{"compound": "a-Ta2O5 with a surface OH coverage of 4.7 per nm²", "system": "full inhibitor layer of bis(dimethylamino)dimethylsilane (bound by SiMe2(NMe2)2 + H* → SiC4H12N* + C2H7N), grafting density 3.1 molecules/nm², 1.27 nm² simulation cell", "method": "optB88-vdW//r2SCAN+rVV10", "remark": "r2SCAN+rVV10 missed its lab check on layers' densities and losses; one patch of a glass that a learned potential made; the slab has a lower form", "average reaction energy per molecule [eV]": -1.36, "reaction energy of re-inserting the least stable molecule into the layer [eV]": -1.01}
{"compound": "Ru", "space_group": "P63/mmc", "system": "solute Cu on the (0001) surface, unreconstructed, with the B step (close-packed, with a triangular microfacet), on the vicinal (01-19) surface with terraces 10.5 Å wide on average, between A and B steps in turn, one Cu per 8.1 Å of step", "method": "RPBE on rescaled PBEsol geometries", "remark": "not checked against measurements", "energetic preference for the best step site over the best terrace site (positive for accumulation at steps) [eV]": 0.17, "shift in step-edge energy per unit length for terrace-to-step transfer of copper [meV/Å]": -21, "log10 of the step-to-terrace site occupancy ratio (most stable site of each, dilute Boltzmann estimate at 25 °C)": 2.9, "log10 of the step-to-terrace site occupancy ratio (most stable site of each, dilute Boltzmann estimate at 200 °C)": 1.8, "log10 of the step-to-terrace site occupancy ratio (most stable site of each, dilute Boltzmann estimate at 400 °C)": 1.3}
{"compound": "Ir", "space_group": "Fm-3m", "system": "freestanding 3 nm thick membrane with (110) surface orientation, made, 22-layer slab", "method": "RPBE on rescaled r2SCAN geometries", "remark": "not checked against measurements", "per-atom excess energy E_exc vs. bulk (0 K) [eV atom⁻¹]": 0.159, "surface excess energy based on nominal area at 0 K [J/m²]": 2.62}
{"compound": "Y,Ta-codoped polar orthorhombic HfO2 (Pca2₁) with 6.25% Y and 6.25% Ta on the cation sites", "system": "stress-free, single Hf28Y2Ta2O64 special quasirandom structure, lowest-barrier path found without constraints for polarization reversal in 32 formula units", "method": "r2SCAN+rVV10", "remark": "not checked against measurements", "energy barrier to polarisation reversal, ΔE_b [meV per formula unit]": 56.6}